Simulation summary

Crystal, Symmetry, Functional, Magnetic moment per atom [μ_B/atom]
ZrPtSn, Pnma, r²SCAN, 0.00